Computed values

a single Pd adatom at an A step (with a square microfacet) of Ag(111) by transition-state theory on r²SCAN+rVV10 (remark: this method missed its lab check on barriers) => rate per path of descending the step by a hop (25 °C) 0.21 s⁻¹, rate per path of descending the step by a hop (100 °C) 81 s⁻¹, rate per path of descending the step by a hop (250 °C) 71000 s⁻¹, rate per path of descending the step by a hop (400 °C) 3.1e+06 s⁻¹